r²SCAN run on Yb₂Pd₅Pt (I4/mmm, #139) finished: transverse elastic wave velocity in the polycrystal = 1.927 km/s, Debye temperature from elastic wave velocities = 251.0 K
r²SCAN run on MgPtSn (F4̄3m, #216), neutral vacant Mg site, simulation box of 24 atoms finished: density of states N(E) averaged over approximately E_F ± 0.4 eV = 0.441 states/eV per atom
r²SCAN run on MgGaAs (C2) finished: E_f = -0.43 eV atom⁻¹
PET-OMat-S (machine-learned potential) run on Zr₃Ni₄Si₂ (P6̄2m, #189) finished: E_f = -0.72 eV atom⁻¹
BEEF-vdW run on Sc₃RhPd₂Ga₃(101̄0) surface (P6̄2m, #189), 19.0 Å thick (remark: doubtful: it includes the strain energy of another functional's geometry) finished: surface energy σ = 1.50 J m⁻²
HISS run on MgCu₆O₈ (Fm3̄m, #225), neutral vacant Cu site, simulation box of 30 atoms finished: density of states N(E) averaged over approximately E_F ± 0.4 eV = 0.321 states/eV per atom
HISS run on HfTi₂VSi₈ (P1, #1) finished: density of states N(E) averaged over approximately E_F ± 0.4 eV = 0.237 states/eV per atom
r²SCAN+rVV10 run on MnVP₂O₈F₂ (P1̄, #2), neutral vacant O site (site 1 of 4), simulation box of 28 atoms finished: total spin moment m_s of the cell = 10 Bohr magnetons, maximum local spin moment = 3.398 Bohr magnetons
r²SCAN-L run on Au₈In (C2/m, #12) finished: calculated bandgap energy = 0.00 eV
GGA-PBEsol run on Ag₅Cu₄ (P3̄m1, #164), neutral N interstitial, simulation box of 36 atoms finished: density of states N(E) averaged over approximately E_F ± 0.4 eV = 0.283 states/eV per atom
MACE-MPA-0+D3(BJ) (machine-learned potential) run on LuSi₂NbO₈ (I4̄, #82), neutral vacant Si site (site 1 of 2), 60-site supercell, all Δμ = 0 relative to the elemental phases finished: formation energy = 12.24 eV
HSE run on CaAgAsO₄ (Cmcm, #63) finished: lattice parameter along the a axis = 5.879 angstrom, b = 9.442 angstrom, c-axis length = 7.083 angstrom